crystal & space group & case & functional & remark & result \\
\hline
tetragonal barium titanate & P4mm, #99 & Ti-site Y & r²SCAN with HSE06 band edges + a polaron self-interaction correction & the perfect host is probably unstable at 0 K; such peaks were too low in GaN; this method missed its lab check on levels & PL band maximum ħω_max for radiative capture of a CBM electron in charge state 0 2.12 eV \\
cuprite (cuprous oxide) & - & Cu-site Pt & r²SCAN with HSE06 band edges & not converged with the cell's size; such peaks were too low in GaN & PL band maximum ħω_max for radiative capture of a CBM electron in charge state +1 1.29 eV \\
B-Ta2O5 & C2/c & Er on Ta's site & r²SCAN with HSE06 band edges + a polaron self-interaction correction & a charge may not be stable; such peaks were too low in GaN & PL band maximum ħω_max for radiative capture of a CBM electron in charge state -1 2.24 eV \\
Aurivillius-phase strontium bismuth tantalate & Cmc2₁, #36 & Bi-site Ga & r²SCAN with HSE06 band edges & a lower state may be missing; such peaks were too low in GaN & peak photon energy emitted if hole capture by the -2 charge state is radiative 1.55 eV \\
diamond (carbon) & - & substitutional Cu & r²SCAN with HSE06 band edges & such peaks were too low in GaN; this method missed its lab check on levels & peak photon energy emitted if hole capture by the -1 charge state is radiative 2.69 eV \\
3C-silicon carbide & - & C-site I & r²SCAN with HSE06 band edges & an unsure finite-size correction; such peaks were too low in GaN & peak photon energy emitted if hole capture by the +2 charge state is radiative 1.27 eV \\
cubic scandium oxide & Ia-3, #206 & O-site B & r²SCAN with HSE06 band edges & an unsure finite-size correction; such peaks were too low in GaN & PL band maximum ħω_max for radiative capture of a CBM electron in charge state +5 1.90 eV \\
2H-MoSe2 & P63/mmc & interstitial Si & r²SCAN+rVV10 with HSE06 band edges & a lower state may be missing; such peaks were too low in GaN & peak photon energy emitted if hole capture by the -2 charge state is radiative 0.69 eV \\
germanium-I & - & substitutional Te & r²SCAN with HSE06 band edges & an unsure finite-size correction; such peaks were too low in GaN; this method missed its lab check on levels & peak photon energy emitted if hole capture by the +1 charge state is radiative 0.30 eV \\
zircon (ZrSiO₄) & - & Zr-site Ga & r²SCAN with HSE06 band edges + a polaron self-interaction correction & a charge may not be stable; such peaks were too low in GaN; this method missed its lab check on levels & PL band maximum ħω_max for radiative capture of a CBM electron in charge state 0 4.07 eV \\
2H-molybdenum disulfide & P6₃/mmc, #194 & Mo-site Ir & r²SCAN+rVV10 with HSE06 band edges & such peaks were too low in GaN & peak photon energy emitted if hole capture by the -1 charge state is radiative 0.67 eV \\
MgAl2O4 spinel & Fd-3m & As on Mg's site & r²SCAN with HSE06 band edges & an unsure finite-size correction; such peaks were too low in GaN & PL band maximum ħω_max for radiative capture of a CBM electron in charge state +3 2.10 eV \\
2H-tungsten disulfide & - & interstitial C atom & r²SCAN+rVV10 with HSE06 band edges & a lower state may be missing; such peaks were too low in GaN & PL band maximum ħω_max for radiative capture of a CBM electron in charge state 0 0.43 eV \\
monoclinic hafnium oxide & - & O-site B, at the 4e position, surrounded by 3 hafnium and 1 oxygen atoms averaging 2.19 Å away & r²SCAN with HSE06 band edges & such peaks were too low in GaN & PL band maximum ħω_max for radiative capture of a CBM electron in charge state +4 1.21 eV \\
α-silicon nitride & P31c, #159 & Si-site Ba, 6c Wyckoff site, 4 N neighbors, mean distance 1.74 Å & r²SCAN with HSE06 band edges + a polaron self-interaction correction & a charge may not be stable; such peaks were too low in GaN & PL band maximum ħω_max for radiative capture of a CBM electron in charge state -1 2.08 eV \\
ordered Sc₀.₁₂₅Al₀.₈₇₅N & Cm, #8 & Sc-site Sb, chemically ordered alloy & r²SCAN with HSE06 band edges & a charge may not be stable; such peaks were too low in GaN & peak photon energy emitted if hole capture by the +1 charge state is radiative 2.40 eV \\
tetragonal lead titanate & P4mm, #99 & Ti-site P & r²SCAN with HSE06 band edges + a polaron self-interaction correction & a charge may not be stable; such peaks were too low in GaN; this method missed its lab check on levels & peak photon energy emitted if hole capture by the 0 charge state is radiative 2.11 eV \\
wurtzite aluminum nitride & P6₃mc, #186 & Al-site Ru & r²SCAN with HSE06 band edges & such peaks were too low in GaN & peak photon energy emitted if hole capture by the 0 charge state is radiative 2.22 eV \\
monoclinic gallium oxide & - & interstitial Mo atom & r²SCAN with HSE06 band edges & a lower state may be missing; an unsure finite-size correction; such peaks were too low in GaN & PL band maximum ħω_max for radiative capture of a CBM electron in charge state +5 1.87 eV \\
2H-MoTe2 & P63/mmc & interstitial B & r²SCAN+rVV10 with HSE06 band edges & a lower state may be missing; a charge may not be stable; such peaks were too low in GaN & peak photon energy emitted if hole capture by the 0 charge state is radiative 0.42 eV \\
zinc-blende AlAs & F-43m & vanadium (V, which isn't a vacancy) on Al's site & r²SCAN with HSE06 band edges & such peaks were too low in GaN; this method missed its lab check on levels & peak photon energy emitted if hole capture by the -1 charge state is radiative 1.67 eV \\
wurtzite cadmium sulfide & P6₃mc, #186 & Cd-site Cu & r²SCAN+rVV10 with HSE06 band edges + a polaron self-interaction correction & such peaks were too low in GaN; this method missed its lab check on levels & PL band maximum ħω_max for radiative capture of a CBM electron in charge state 0 0.61 eV \\
zirconia & P4₂/nmc, #137 & Zr-site vanadium & r²SCAN with HSE06 band edges & a charge may not be stable; such peaks were too low in GaN; this method missed its lab check on levels & peak photon energy emitted if hole capture by the 0 charge state is radiative 1.92 eV \\
ordered PbZr₀.₅Ti₀.₅O₃ & R3m, #160 & interstitial Ta atom & r²SCAN with HSE06 band edges & a lower state may be missing; the guest may have taken a host atom's site; an unsure finite-size correction; such peaks were too low in GaN & peak photon energy emitted if hole capture by the +4 charge state is radiative 1.81 eV \\